Computed values

rev-vdW-DF2 gives the reaction Al(CH3)2Cl2* → Al(CH3)2Cl* + Cl* on Al/Sc-terminated Al3Sc(111) a stretched Al-Cl bond length in the TS geometry (bond breaking) of 2.62 Å, a TS imaginary mode frequency with a frozen slab (absolute value) of 62 1/cm, a net Bader charge of the adsorbate at the transition state of -0.85 e and a ZPE correction to the forward barrier of -0.01 eV.